Simulation summary

crystal; case; functional; remark; result
amorphous HfO2 on single-layer WSe2; model's 31 O atoms bonded to four Hf in the amorphous HfO2 in a stack; PBEsol on HSE06+D3(BJ) geometries; "atoms' shifts narrowly missed their lab check; one small model of the interface"; "mean initial-state ΔBE(O 1s) relative to the a-HfO2 interior average 0.06 eV; min. initial-state O 1s CLS (vs. a-HfO2 interior average) -0.65 eV; maximum O 1s binding-energy shift in the initial-state approximation, referenced to the mean in the amorphous HfO2 interior 0.61 eV"
single bromine atom on a suspended single-layer 1H-WS2 membrane with one sulfur atom missing from its upper side; -; r²SCAN+rVV10; "r2SCAN+rVV10 missed the one such barrier measured; bonds of the sheet break open; the atom probably desorbs more easily than it passes"; "barrier to pass through the sheet from where it lands (from above) 8.67 eV; barrier to pass through the sheet from where it lands (from below) 7.12 eV"